Q: What does HSE06 on r2SCAN geometries give for a Zn atom (bonded to 4 O at 1.84 to 2.12 Å) in low-density a-InGaZnO₄ (ρ = 5.53 g/cm³) (melt-quench model no. 3, without defects) (remark: such values missed their lab check; a learned potential made the glass)?
A: The quadrupole coupling C_Q of ⁶⁷Zn is -32.2 MHz.

Q: What does HSE06 on r2SCAN geometries give for a Zn atom (bonded to 4 O; 2.52 Å from the defect) at interstitial H (charge +1; as a hydroxyl; nearest metals Zn at 2.2 Å, Zn at 2.5 Å, Zn at 2.5 Å, In at 2.7 Å and Zn at 3.1 Å) in In-Ga-Zn oxide (amorphous, 1:1:2 metal atomic ratio) (remark: such values missed their lab check; a learned potential made the glass)?
A: The quadrupole coupling C_Q of ⁶⁷Zn is -10.6 MHz.

Q: What does HSE06 on r2SCAN geometries give for a Zn atom (bonded to 4 O at 1.95 to 2.06 Å) in In-Ga-Zn oxide (amorphous, 1:1:4 metal atomic ratio) (melt-quench model no. 1, without defects) (remark: such values missed their lab check; a learned potential made the glass; the sign means little, as η is near 1)?
A: The quadrupole coupling C_Q of ⁶⁷Zn is 11.7 MHz.

Task: estimate the r2SCAN with semicore states result for a Zn atom (bonded to 4 O at 1.94 to 2.02 Å) (the higher in coupling of 2 such) in In-Ga-Zn oxide (amorphous, 5:1:6 metal atomic ratio) (melt-quench model no. 2, without defects) (remark: such values missed their lab check; a learned potential made the glass).
Answer: quadrupole coupling C_Q of ⁶⁷Zn 31.2 MHz